A neutral Ge-on-Sr antisite in SrGeN2 (space group I-42d) (32-atom cell, from the pure elements) was studied in HSE06 (remark: doubtful: it includes the strain energy of another functional's geometry), where its defect formation enthalpy ΔH_f equals 4.48 eV.

The neutral Sn vacancy (VSn) (site 1 of 3) in Sn3Si4C3 (space group #8) (30-atom cell, from the pure elements) was studied in PET-MAD-S 1.6 (machine-learned potential) (remark: doubtful: a label or description may not fit the structure that was computed), where its defect formation enthalpy ΔH_f equals -1.46 eV.

The neutral O vacancy (VO) (next to 3 Cd, 1 Mg and 2 Zn) in magnesium cadmium zinc oxide (MgCd2ZnO4) (space group #10) (32-atom cell, from the pure elements) was studied in N12 (remark: doubtful: it includes the strain energy of another functional's geometry), where its defect formation enthalpy ΔH_f equals 2.97 eV.

The neutral S vacancy (VS) (next to 4 Cd) in Cd4MgS2Se3 (space group #8) (30-atom cell, from the pure elements) was studied in LDA (remark: doubtful: it includes the strain energy of another functional's geometry), where its defect formation enthalpy ΔH_f equals 3.27 eV.

A neutral N interstitial (N_i) in intermetallic TiAgAl2 (space group #119) (36-atom cell, from the pure elements) was studied in GGA-PBEsol, where its defect formation enthalpy ΔH_f equals -1.74 eV.

The neutral S vacancy (VS) (next to 2 Ag, 1 Cr and 2 Ti) in silver chromium titanium sulfide (AgCrTiS4) (space group #3) (28-atom cell, from the pure elements) was studied in r²SCAN, where its defect formation enthalpy ΔH_f equals 2.21 eV.

A neutral Mo-on-W antisite (next to 6 Se) in W3MoSSe7 (space group Cm) (24-atom cell, from the pure elements) was studied in PET-OMat-S+D3(BJ) (machine-learned potential), where its defect formation enthalpy ΔH_f equals -0.39 eV.

Within GGA-PBEsol, the neutral B vacancy (VB) (site 2 of 3) in chromium boride (CrB2) (space group #194) (48-atom cell, B-rich) is found to have a defect formation enthalpy ΔH_f of 1.44 eV.

A neutral Ru antisite on the Al site (RuAl) (next to 8 Al, 4 Co, 1 Cu and 1 Ru) in intermetallic RuCo3CuAl3 (space group #99) (32-atom cell, from the pure elements) was studied in r2SCAN+rVV10 (remark: doubtful: it includes the strain energy of another functional's geometry), where its defect formation enthalpy ΔH_f equals 0.45 eV.

Within r²SCAN, a neutral O interstitial (O_i) in AcLiSbH (space group #156) (32-atom cell, from the pure elements) is found to have a defect formation enthalpy ΔH_f of -3.30 eV.

The neutral S vacancy (VS) (site 3 of 8) in cadmium zinc sulfide (Cd3ZnS4) (space group #6) (32-atom cell, from the pure elements) was studied in r2SCAN+D4 (remark: doubtful: it includes the strain energy of another functional's geometry), where its defect formation enthalpy ΔH_f equals 3.30 eV.

Within r²SCAN, the neutral O vacancy (VO) (next to 2 Sc) in barium scandium tungsten oxide (Ba3Sc2WO9) (space group #164) (30-atom cell, from the pure elements) is found to have a defect formation enthalpy ΔH_f of 6.33 eV.

The neutral H vacancy (VH) in H2MnAsO5 (space group #15) (36-atom cell, from the pure elements) was studied in HSE06 (remark: not the ground state; doubtful: it includes the strain energy of another functional's geometry), where its defect formation enthalpy ΔH_f equals 2.46 eV.

The neutral C vacancy (VC) (site 3 of 3) in hafnium titanium carbide (HfTi4C5) (space group #166) (40-atom cell, from the pure elements) was studied in PET-OMat-S (machine-learned potential), where its defect formation enthalpy ΔH_f equals 0.64 eV.

A neutral Pd-on-Sn antisite (6-fold site) in PdAu3In3Sn3 (space group P3m1) (30-atom cell, from the pure elements) was studied in GGA-PBEsol, where its defect formation enthalpy ΔH_f equals 0.69 eV.

Within TM, the neutral Tl vacancy (VTl) in TlAsTe2 (space group #160) (28-atom cell, from the pure elements) (remark: doubtful: it includes the strain energy of another functional's geometry) is found to have a defect formation enthalpy ΔH_f of 0.95 eV.